Compound & System & Functional & Remark & Result \\
\hline
hydrogen-passivated Si(100)-2×1 surface with a single H on every dimer atom & C atom (in C6H18N3Sn; bonded to 3 H and N; one of 6 alike) of reacted Sn(NMe2)4 (split into C6H18N3Sn (on Si) and C2H6N (on Si)), coverage 0.85 per nm² & PBEsol ΔSCF on r2SCAN+rVV10 geometries & its lab check passed, but had no case like this; other products may be lower & carbon 1s ionisation energy referred to the adsorbate-free surface's vacuum level after calibration against a single measured line 290.05 eV \\
amorphous HfO$_2$ with 6.7 OH groups/nm² & C atom (bonded to 3 H and C) of intact adsorbed acetic acid, coverage 0.84 per nm² & r2SCAN ΔSCF on r2SCAN+rVV10 geometries & its lab check passed, but had no case like this; one small patch, and a learned potential made the glass & carbon 1s ionisation energy referred to the adsorbate-free surface's vacuum level after calibration against a single measured line 290.70 eV \\
dehydrated amorphous SiO$_2$ surface exposing strained silicon atoms and bearing 1.4 free OH groups per square nanometer & C atom (bonded to 4 C) of intact adsorbed tBuCOOH, coverage 0.69 per nm² & HSE06 ΔSCF on r2SCAN+rVV10 geometries & its lab check passed, but had no case like this; one small patch, and a learned potential made the glass; the surface is metastable, as it has a lower form; at best metastable, as a reacted form is lower & carbon 1s ionisation energy referred to the adsorbate-free surface's vacuum level after calibration against a single measured line 292.16 eV \\
gaseous propionic acid (EtCOOH) & C atom (bonded to 2 O and C), isolated molecule & r2SCAN ΔSCF on r2SCAN+rVV10 geometries & - & C 1s BE (vs. E$_{vac}$, one-point calibration to experiment) 294.97 eV; C 1s core-level shift with respect to C bound to 4 H atoms in gaseous CH$_4$ 4.13 eV; C 1s initial-state shift vs. C bound to 4 H in CH$_4$(g) 4.26 eV; core-hole screening part of the C 1s CLS relative to C coordinated to 4 H in an isolated CH$_4$ molecule -0.13 eV \\
AlN(0001) surface with 3/4 of the topmost Al atoms terminated by NH$_2$ and the remaining 1/4 by NH$_3$ & C atom (in CHO2, which has no bond to the surface; bonded to H and 2 O) of reacted HCOOH (split into CHO2 (with no bond to the surface) and H (on N)), coverage 1.00 per nm² & HSE06 ΔSCF on r2SCAN+rVV10 geometries & its lab check passed, but had no case like this; the slab has an unscreened polarization field; the slab's own field lowers the top's lines by roughly 0.55 eV against the substrate's; other products may be lower & carbon 1s ionisation energy referred to the adsorbate-free surface's vacuum level after calibration against a single measured line 291.83 eV \\
bare Rh(111) & C atom (bonded to 3 H and Al) of intact adsorbed AlMe2(OiPr), coverage 1.01 per nm² & PBEsol ΔSCF on r2SCAN+rVV10 geometries & its lab check passed, but had no case like this; partly dissociated, with a bond stretched by over 18%; at best metastable, as a reacted form is lower & E$_B$(C 1s) (E$_F$ = 0, calibrated to one experimental line) 283.23 eV \\
β-Si$_3$N$_4$(0001) slab terminated by 6.0 NH$_2$ and 6.0 NH per square nanometer of surface & C atom (in C2H11AlHfN3; bonded to 3 H and Al; C-Al 1.97 Å) of the adsorbed product of the step Hf-N-H* + AlMe3 → Hf-N-AlMe2* + CH4 (earlier: HfCl4 binds at N-H and loses Cl as HCl, then NH3 replaces the grafted group's Cl with NH2, releasing HCl (three times)), coverage 0.67 per nm² & HSE06 ΔSCF on r2SCAN+rVV10 geometries & its lab check passed, but had no case like this; the product may have lower forms & carbon 1s ionisation energy referred to the adsorbate-free surface's vacuum level after calibration against a single measured line 286.83 eV \\
bare TiN(100) & C atom (bonded to 2 H, C and Ga) of intact adsorbed GaEt3, coverage 0.86 per nm² & PBEsol ΔSCF on r2SCAN+rVV10 geometries & its lab check passed, but had no case like this; the hole is probably overscreened in this small cell & E$_B$(C 1s) (E$_F$ = 0, calibrated to one experimental line) 284.72 eV \\
Ir(111) with a quarter monolayer of O adsorbed at fcc hollows in a (2×2) pattern & C atom (bonded to 2 F and C, and to Ir of the surface) of intact adsorbed hexafluorobutadiene, coverage 0.98 per nm² & RPBE ΔSCF on r2SCAN+rVV10 geometries & its lab check passed, but had no case like this; at best metastable, as a reacted form is lower; a bond of the surface opens & E$_B$(C 1s) (E$_F$ = 0, calibrated to one experimental line) 287.57 eV \\
gaseous (bis(trimethylsilyl)amido)diethylindium (InEt2(hmds)) & C atom (bonded to 2 H, C and In; one of 2 alike), isolated molecule & RPBE ΔSCF on r2SCAN+rVV10 geometries & its lab check passed, but lacked some of these elements & C 1s BE (vs. E$_{vac}$, one-point calibration to experiment) 289.40 eV; C 1s core-level shift with respect to C bound to 4 H atoms in gaseous CH$_4$ -1.44 eV \\
gaseous tetraethoxozirconium (Zr(OEt)4) & C atom (bonded to 2 H, O and C; one of 4 alike), isolated molecule & HSE06 ΔSCF on r2SCAN+rVV10 geometries & its lab check passed, but lacked some of these elements & C 1s BE (vs. E$_{vac}$, one-point calibration to experiment) 291.83 eV; C 1s core-level shift with respect to C bound to 4 H atoms in gaseous CH$_4$ 0.99 eV \\
bare W(110) slab & C atom (bonded to H and 2 C, and to 2 W of the surface; C-C 1.44 to 1.45 Å, C-surface W 2.56 to 2.57 Å) of intact adsorbed PhSH, coverage 0.88 per nm² & r2SCAN ΔSCF on r2SCAN+rVV10 geometries & its lab check passed, but had no case like this; at best metastable, as a reacted form is lower & E$_B$(C 1s) (E$_F$ = 0, calibrated to one experimental line) 284.43 eV \\
bare GaAs(110) & C atom (bonded to 3 H and C) of intact adsorbed acetic acid, coverage 0.74 per nm² & r2SCAN ΔSCF on r2SCAN+rVV10 geometries & its lab check passed, but had no case like this & carbon 1s ionisation energy referred to the adsorbate-free surface's vacuum level after calibration against a single measured line 290.87 eV \\
bare, unpassivated (001) surface of the C54 polymorph of TiSi$_2$ & C atom (bonded to H and 2 C; 3.3 Å above the adsorbate-free surface's top heavy atom) of intact adsorbed pyridine, coverage 0.64 per nm² & RPBE ΔSCF on r2SCAN+rVV10 geometries & its lab check passed, but had no case like this; the thin slab distorts; the surface is metastable, as it has a lower form & E$_B$(C 1s) (E$_F$ = 0, calibrated to one experimental line) 284.28 eV \\
0.5 ML O(3-fold hollow)/Mo(110)-(2×1) & C atom (in CH3In; bonded to 3 H and In) of reacted InMe3 (split into CH3In (on Mo) and 2 × CH3 (on Mo)), coverage 0.89 per nm² & RPBE ΔSCF on r2SCAN+rVV10 geometries & its lab check passed, but had no case like this; other products may be lower & E$_B$(C 1s) (E$_F$ = 0, calibrated to one experimental line) 284.10 eV \\
gaseous tricarbonyl(1,3-cyclohexadiene)ruthenium (Ru(chd)(CO)3) & C atom (bonded to 2 H and 2 C; one of 2 alike), isolated molecule & PBEsol ΔSCF on r2SCAN+rVV10 geometries & its lab check passed, but lacked some of these elements & C 1s BE (vs. E$_{vac}$, one-point calibration to experiment) 290.66 eV; C 1s core-level shift with respect to C bound to 4 H atoms in gaseous CH$_4$ -0.18 eV \\
bare Ru(0001) slab & C atom (bonded to 3 H and S) of intact adsorbed MeSO3H, coverage 0.99 per nm² & r2SCAN ΔSCF on r2SCAN+rVV10 geometries & its lab check passed, but had no case like this; at best metastable, as a reacted form is lower; the hole is probably overscreened in this small cell; a charge-transfer final state, so the main line may lie higher & E$_B$(C 1s) (E$_F$ = 0, calibrated to one experimental line) 287.02 eV \\
clean α-Al$_2$O$_3$(0001) & C atom (bonded to 3 H and C) of intact adsorbed Pt(MeCp)Me3, coverage 0.73 per nm² & HSE06 ΔSCF on r2SCAN+rVV10 geometries & its lab check passed, but had no case like this & carbon 1s ionisation energy referred to the adsorbate-free surface's vacuum level after calibration against a single measured line 290.15 eV \\
gaseous bis(cyclopentadienyl)ruthenium (RuCp2) & C atom (bonded to H, 2 C and Ru; one of 10 alike), isolated molecule & HSE06 ΔSCF on r2SCAN+rVV10 geometries & its lab check passed, but lacked some of these elements & C 1s BE (vs. E$_{vac}$, one-point calibration to experiment) 290.17 eV; C 1s core-level shift with respect to C bound to 4 H atoms in gaseous CH$_4$ -0.67 eV \\
amorphous InGaZnO4 with 6.9 OH per nm² & C atom (bonded to 3 H and N; C-N 1.47 Å; one of 5 alike) of intact adsorbed ZrCp(NMe2)3, coverage 0.86 per nm² & r2SCAN ΔSCF on r2SCAN+rVV10 geometries & its lab check passed, but had no case like this; one small patch, and a learned potential made the glass; the surface is metastable, as it has a lower form; at best metastable, as a reacted form is lower & carbon 1s ionisation energy referred to the adsorbate-free surface's vacuum level after calibration against a single measured line 290.43 eV \\
bare Cu(111) slab & C atom (bonded to O and W, and to Cu of the surface; one of 2 alike) of intact adsorbed W(CO)6, coverage 1.14 per nm² & PBEsol ΔSCF on r2SCAN+rVV10 geometries & its lab check passed, but had no case like this; at best metastable, as a reacted form is lower & E$_B$(C 1s) (E$_F$ = 0, calibrated to one experimental line) 286.04 eV \\
hydroxyl-covered monoclinic ZrO$_2$($\bar{1}$11) with a bridging OH density of 4.5 × 10¹⁴ cm⁻² & C atom (in C4H10O3P; bonded to 2 H and 2 C; one of 2 alike) of reacted BuPO3H2 (split into C4H10O3P (on Zr) and H (on O)), coverage 0.75 per nm² & r2SCAN ΔSCF on r2SCAN+rVV10 geometries & its lab check passed, but had no case like this; other products may be lower & carbon 1s ionisation energy referred to the adsorbate-free surface's vacuum level after calibration against a single measured line 289.93 eV \\
clean RuAl(110) slab & C atom (bonded to 2 O and C, and to Ru of the surface) of intact adsorbed EtCOOH, coverage 1.00 per nm² & PBEsol ΔSCF on r2SCAN+rVV10 geometries & its lab check passed, but had no case like this & E$_B$(C 1s) (E$_F$ = 0, calibrated to one experimental line) 286.78 eV \\
gaseous (2,4-dimethylpentadienyl)(ethylcyclopentadienyl)ruthenium (Ru(EtCp)(dmpd)) & C atom (bonded to 3 H and C; C-C 1.50 Å; one of 2 alike), isolated molecule & PBEsol ΔSCF on r2SCAN+rVV10 geometries & its lab check passed, but lacked some of these elements & C 1s BE (vs. E$_{vac}$, one-point calibration to experiment) 290.27 eV; C 1s core-level shift with respect to C bound to 4 H atoms in gaseous CH$_4$ -0.57 eV \\
bare Pt(111) slab & C atom (in C5MoO5; bonded to O and Mo; one of 2 alike) of the adsorbed product of the step Mo(CO)6 → Mo(CO)5* + CO*, coverage 0.94 per nm² & PBEsol ΔSCF on r2SCAN+rVV10 geometries & its lab check passed, but had no case like this; the program warned about the relaxation's electronic state; the product may have lower forms & E$_B$(C 1s) (E$_F$ = 0, calibrated to one experimental line) 285.69 eV \\
gaseous tetrakis(tert-butoxo)zirconium (Zr(OtBu)4) & C atom (bonded to 3 H and C; one of 12 alike), isolated molecule & HSE06 ΔSCF on r2SCAN+rVV10 geometries & its lab check passed, but lacked some of these elements & C 1s BE (vs. E$_{vac}$, one-point calibration to experiment) 290.04 eV; C 1s core-level shift with respect to C bound to 4 H atoms in gaseous CH$_4$ -0.80 eV \\